DFT results

terbium-doped Hf0.5Zr0.5O2 in the polar Pca2_1 phase, Tb on 12.5% of cation sites with compensating V_O on 3.12% of O sites, zero stress, single Hf14Zr14Tb4O62 SQS, single domain, axis 1 ∥ long axis, axis 3 ∥ P (fluorite reference); LDA (remark: not checked against measurements); piezoelectric constant e31 0.37 C/m²; piezoelectric constant e32 -1.08 C/m²; piezoelectric constant e15 0.29 C/m²; piezoelectric constant e24 0.91 C/m²
La–Y co-doped polar o-phase ZrO2 (Pca2_1) with La on 6.25% and Y on 6.25% of cation sites, compensated by vacancies on 3.12% of O sites, zero stress, single Zr28La2Y2O62 SQS, single domain, axis 1 ∥ long axis, axis 3 ∥ P (fluorite reference); PBEsol (remark: not checked against measurements; the polar phase is strongly distorted); piezoelectric constant e31 1.83 C/m²; piezoelectric constant e32 -0.76 C/m²; piezoelectric constant e15 0.19 C/m²; piezoelectric constant e24 1.05 C/m²
polar orthorhombic (Pca21) ZrO2 with La on 12.5% of the cation sites and compensating vacancies on 3.12% of the O sites, stress-free, one quasi-random Zr28La4O62 cell, single domain, axis 1 the long one and 3 along the polarization as counted from fluorite; PBEsol (remark: not checked against measurements; the polar phase is strongly distorted); piezoelectric constant e31 -0.02 C/m²; piezoelectric constant e32 -0.61 C/m²; piezoelectric constant e15 0.16 C/m²; piezoelectric constant e24 0.81 C/m²
gadolinium-doped HfO2 in the polar Pca2_1 phase, Gd on 6.25% of cation sites with compensating V_O on 1.56% of O sites, film orientation (111), biaxial strain +3%, alloy model: one Hf30Gd2O63 SQS, domain state: single, tensor axes: 1 = long axis, 3 = P direction from the fluorite reference; LDA (remark: not checked against measurements); piezoelectric constant e31 -2.79 C/m²; piezoelectric constant e32 -2.10 C/m²; piezoelectric constant e15 -0.44 C/m²; piezoelectric constant e24 0.76 C/m²
AlN (wurtzite), Ca content 25% and Si content 25% of cation sites, zero stress, single Al24Ca12Si12N48 SQS, monodomain state; PBEsol (remark: not checked against measurements); piezoelectric constant e31 -0.50 C/m²; piezoelectric constant e15 -0.20 C/m²; piezoelectric stress constant e31,f of a clamped thin film -1.07 C/m²
Al0.67Sc0.33N (wurtzite), Ca content 8.33% and Hf content 8.33% of cation sites, zero stress, single Al24Sc16Hf4Ca4N48 SQS, monodomain state; r²SCAN+rVV10 (remark: not checked against measurements); piezoelectric constant e31 -0.77 C/m²; piezoelectric constant e15 -0.20 C/m²; piezoelectric stress constant e31,f of a clamped thin film -3.64 C/m²
polar orthorhombic (Pca21) Hf0.5Zr0.5O2 with Sc on 6.25% of the cation sites and compensating vacancies on 1.56% of the O sites, (001) film at -3% biaxial strain, one quasi-random Hf15Zr15Sc2O63 cell, single domain, axis 1 the long one and 3 along the polarization as counted from fluorite; r2SCAN (remark: not checked against measurements); piezoelectric constant e31 -0.41 C/m²; piezoelectric constant e32 -1.69 C/m²; piezoelectric constant e15 0.05 C/m²; piezoelectric constant e24 0.88 C/m²
polar orthorhombic (Pca21) ZrO2, (101) film at +3% biaxial strain, single domain, axis 1 the long one and 3 along the polarization as counted from fluorite; PBEsol (remark: not checked against measurements); piezoelectric constant e31 -4.13 C/m²; piezoelectric constant e32 -2.87 C/m²; piezoelectric constant e15 -0.38 C/m²; piezoelectric constant e24 0.88 C/m²
Y–Ge co-doped polar o-phase Hf0.5Zr0.5O2 (Pca2_1) with Y on 6.25% and Ge on 3.12% of cation sites, compensated by vacancies on 1.56% of O sites, zero stress, single Zr15Hf14Y2GeO63 SQS, single domain, axis 1 ∥ long axis, axis 3 ∥ P (fluorite reference); r2SCAN (remark: not checked against measurements); piezoelectric constant e31 -1.41 C/m²; piezoelectric constant e32 -1.33 C/m²; piezoelectric constant e15 -0.11 C/m²; piezoelectric constant e24 0.69 C/m²
Ga,Nb-codoped polar orthorhombic Hf0.5Zr0.5O2 (Pca2₁) with 12.5% Ga and 12.5% Nb on the cation sites, zero stress, single Hf12Zr12Ga4Nb4O64 SQS, single domain, axis 1 ∥ long axis, axis 3 ∥ P (fluorite reference); r2SCAN (remark: not checked against measurements; the polar phase is strongly distorted); piezoelectric constant e31 -4.50 C/m²; piezoelectric constant e32 -3.81 C/m²; piezoelectric constant e15 -0.57 C/m²; piezoelectric constant e24 0.56 C/m²
Y–Ti co-doped polar o-phase ZrO2 (Pca2_1) with Y on 6.25% and Ti on 3.12% of cation sites, compensated by vacancies on 1.56% of O sites, zero stress, single Zr29Y2TiO63 SQS, single domain, axis 1 ∥ long axis, axis 3 ∥ P (fluorite reference); r²SCAN+rVV10 (remark: not checked against measurements); piezoelectric constant e31 -1.54 C/m²; piezoelectric constant e32 -1.78 C/m²; piezoelectric constant e15 -0.18 C/m²; piezoelectric constant e24 0.76 C/m²
polar orthorhombic (Pca21) ZrO2 with Al on 6.25% of the cation sites and compensating vacancies on 1.56% of the O sites, (001) film at -3% biaxial strain, one quasi-random Zr30Al2O63 cell, single domain, axis 1 the long one and 3 along the polarization as counted from fluorite; LDA (remark: not checked against measurements); piezoelectric constant e31 0.22 C/m²; piezoelectric constant e32 -1.77 C/m²; piezoelectric constant e15 0.17 C/m²; piezoelectric constant e24 1.16 C/m²
lanthanum-doped wurtzite GaN (33.3% of cation sites), (0001) film, +2% biaxial strain, one Ga32La16N48 SQS, single-domain; PBEsol (remark: not checked against measurements); piezoelectric constant e31 -0.82 C/m²; piezoelectric constant e15 -0.60 C/m²; piezoelectric stress constant e31,f of a clamped thin film -1.81 C/m²
Sc,V-codoped polar orthorhombic ZrO2 (Pca2₁) with 9.38% Sc and 9.38% V on the cation sites, zero stress, single Zr26Sc3V3O64 SQS, single domain, axis 1 ∥ long axis, axis 3 ∥ P (fluorite reference); r2SCAN (remark: not checked against measurements); piezoelectric constant e31 -0.95 C/m²; piezoelectric constant e32 -0.91 C/m²; piezoelectric constant e15 -0.43 C/m²; piezoelectric constant e24 0.45 C/m²
calcium-doped ZrO2 in the polar Pca2_1 phase, Ca on 3.12% of cation sites with compensating V_O on 1.56% of O sites, film orientation (001), biaxial strain -2%, alloy model: one Zr31CaO63 SQS, domain state: single, tensor axes: 1 = long axis, 3 = P direction from the fluorite reference; r2SCAN (remark: not checked against measurements); piezoelectric constant e31 -0.63 C/m²; piezoelectric constant e32 -1.91 C/m²; piezoelectric constant e15 -0.04 C/m²; piezoelectric constant e24 0.81 C/m²
AlN (wurtzite), Ca content 16.7% and Si content 16.7% of cation sites, zero stress, single Al32Ca8Si8N48 SQS, monodomain state; r2SCAN (remark: not checked against measurements); piezoelectric constant e31 -0.58 C/m²; piezoelectric constant e15 -0.34 C/m²; piezoelectric stress constant e31,f of a clamped thin film -0.87 C/m²
polar Pca2₁ phase of ZrO2 with 25 cat.% Ti, zero stress, single Zr24Ti8O64 SQS, single domain, axis 1 ∥ long axis, axis 3 ∥ P (fluorite reference); LDA (remark: not checked against measurements); piezoelectric constant e31 -2.77 C/m²; piezoelectric constant e32 -2.51 C/m²; piezoelectric constant e15 -0.57 C/m²; piezoelectric constant e24 1.04 C/m²
polar orthorhombic (Pca21) Hf0.5Zr0.5O2 with Al on 12.5% of the cation sites, Si on 6.25% of the cation sites and compensating vacancies on 3.12% of the O sites, stress-free, one quasi-random Hf13Zr13Al4Si2O62 cell, single domain, axis 1 the long one and 3 along the polarization as counted from fluorite; PBEsol (remark: not checked against measurements); piezoelectric constant e31 -2.71 C/m²; piezoelectric constant e32 -1.64 C/m²; piezoelectric constant e15 -0.18 C/m²; piezoelectric constant e24 0.78 C/m²
polar orthorhombic (Pca21) ZrO2 with Y on 12.5% of the cation sites and compensating vacancies on 3.12% of the O sites, with the dopants filling adjacent cation planes in turn, normal to the polar phase's b axis, stress-free, Zr28Y4O62 cell, single domain, axis 1 the long one and 3 along the polarization as counted from fluorite; PBEsol (remark: not checked against measurements; the polar phase is strongly distorted); piezoelectric constant e31 -0.21 C/m²; piezoelectric constant e32 -1.01 C/m²; piezoelectric constant e15 0.06 C/m²; piezoelectric constant e24 0.88 C/m²
scandium-doped Hf0.5Zr0.5O2 in the polar Pca2_1 phase, Sc on 12.5% of cation sites with compensating V_O on 3.12% of O sites, film orientation (111), biaxial strain +2%, alloy model: one Hf14Zr14Sc4O62 SQS, domain state: single, tensor axes: 1 = long axis, 3 = P direction from the fluorite reference; r2SCAN (remark: not checked against measurements; the polar phase is strongly distorted); piezoelectric constant e31 -1.98 C/m²; piezoelectric constant e32 -2.20 C/m²; piezoelectric constant e15 -0.22 C/m²; piezoelectric constant e24 0.46 C/m²
polar orthorhombic (Pca21) HfO2 with La on 6.25% of the cation sites and compensating vacancies on 1.56% of the O sites, (001) film at -3% biaxial strain, one quasi-random Hf30La2O63 cell, single domain, axis 1 the long one and 3 along the polarization as counted from fluorite; r2SCAN (remark: not checked against measurements); piezoelectric constant e31 -0.85 C/m²; piezoelectric constant e32 -1.55 C/m²; piezoelectric constant e15 0.00 C/m²; piezoelectric constant e24 0.73 C/m²
strontium-doped Hf0.5Zr0.5O2 in the polar Pca2_1 phase, Sr on 3.12% of cation sites with compensating V_O on 1.56% of O sites, film orientation (001), biaxial strain -3%, alloy model: one Zr16Hf15SrO63 SQS, domain state: single, tensor axes: 1 = long axis, 3 = P direction from the fluorite reference; PBEsol (remark: not checked against measurements); piezoelectric constant e31 -0.45 C/m²; piezoelectric constant e32 -1.89 C/m²; piezoelectric constant e15 0.04 C/m²; piezoelectric constant e24 0.83 C/m²
polar orthorhombic (Pca21) Hf0.5Zr0.5O2 with Ge on 6.25% of the cation sites and uncompensated vacancies on 3.12% of the O sites, stress-free, one quasi-random Hf15Zr15Ge2O62 cell, single domain, axis 1 the long one and 3 along the polarization as counted from fluorite; r2SCAN (remark: not checked against measurements); piezoelectric constant e31 -1.99 C/m²; piezoelectric constant e32 -1.74 C/m²; piezoelectric constant e15 -0.43 C/m²; piezoelectric constant e24 0.58 C/m²
polar orthorhombic (Pca21) Hf0.5Zr0.5O2 with V on 6.25% of the cation sites and N on 3.12% of the anion sites, stress-free, one quasi-random Hf15Zr15V2O62N2 cell, single domain, axis 1 the long one and 3 along the polarization as counted from fluorite; LDA (remark: not checked against measurements); piezoelectric constant e31 -4.46 C/m²; piezoelectric constant e32 -3.38 C/m²; piezoelectric constant e15 -0.91 C/m²; piezoelectric constant e24 0.31 C/m²
noncentrosymmetric orthorhombic Pca2₁ polymorph of Hf0.5Zr0.5O2, film orientation (101), biaxial strain +3%, alloy model: one Hf16Zr16O64 SQS, domain state: single, tensor axes: 1 = long axis, 3 = P direction from the fluorite reference; PBEsol (remark: not checked against measurements); piezoelectric constant e31 -3.99 C/m²; piezoelectric constant e32 -2.58 C/m²; piezoelectric constant e15 -0.47 C/m²; piezoelectric constant e24 0.80 C/m²
magnesium-doped Hf0.5Zr0.5O2 in the polar Pca2_1 phase, Mg on 3.12% of cation sites with compensating V_O on 1.56% of O sites, film orientation (001), biaxial strain -3%, alloy model: one Zr16Hf15MgO63 SQS, domain state: single, tensor axes: 1 = long axis, 3 = P direction from the fluorite reference; r2SCAN (remark: not checked against measurements); piezoelectric constant e31 -0.36 C/m²; piezoelectric constant e32 -1.77 C/m²; piezoelectric constant e15 0.05 C/m²; piezoelectric constant e24 0.90 C/m²
polar Pca2₁ phase of HfO2 with 12.5 cat.% Ti, zero stress, single Hf28Ti4O64 SQS, single domain, axis 1 ∥ long axis, axis 3 ∥ P (fluorite reference); PBEsol (remark: not checked against measurements); piezoelectric constant e31 -2.84 C/m²; piezoelectric constant e32 -1.99 C/m²; piezoelectric constant e15 -0.51 C/m²; piezoelectric constant e24 0.75 C/m²
polar Pca2₁ phase of Hf0.5Zr0.5O2 with 6.25 cat.% Ce, film orientation (001), biaxial strain -3%, alloy model: one Hf15Zr15Ce2O64 SQS, domain state: single, tensor axes: 1 = long axis, 3 = P direction from the fluorite reference; r2SCAN (remark: not checked against measurements); piezoelectric constant e31 -0.67 C/m²; piezoelectric constant e32 -1.75 C/m²; piezoelectric constant e15 0.05 C/m²; piezoelectric constant e24 0.88 C/m²
boron-doped wurtzite GaN (16.7% of cation sites), (0001) film, 0% biaxial strain, one Ga40B8N48 SQS, single-domain; r2SCAN (remark: not checked against measurements); piezoelectric constant e31 -0.37 C/m²; piezoelectric constant e15 -0.18 C/m²; piezoelectric stress constant e31,f of a clamped thin film -0.38 C/m²
calcium-doped ZrO2 in the polar Pca2_1 phase, Ca on 9.38% of cation sites with compensating V_O on 4.69% of O sites, zero stress, single Zr29Ca3O61 SQS, single domain, axis 1 ∥ long axis, axis 3 ∥ P (fluorite reference); PBEsol (remark: not checked against measurements; the polar phase is strongly distorted); piezoelectric constant e31 -0.29 C/m²; piezoelectric constant e32 -0.91 C/m²; piezoelectric constant e15 0.09 C/m²; piezoelectric constant e24 0.85 C/m²
GaN (wurtzite), Ca content 33.3% and Ta content 16.7% of cation sites, zero stress, single Ga24Ca16Ta8N48 SQS, monodomain state; r²SCAN+rVV10 (remark: not checked against measurements); piezoelectric constant e31 -0.20 C/m²; piezoelectric constant e15 -0.33 C/m²; piezoelectric stress constant e31,f of a clamped thin film -1.10 C/m²
wurtzite AlN with Sc on 41.7% of the cation sites, (0001) film at +2% biaxial strain, one quasi-random Al28Sc20N48 cell, single domain; r²SCAN+rVV10 (remark: not checked against measurements); piezoelectric constant e31 -0.85 C/m²; piezoelectric constant e15 -0.09 C/m²; piezoelectric stress constant e31,f of a clamped thin film -5.15 C/m²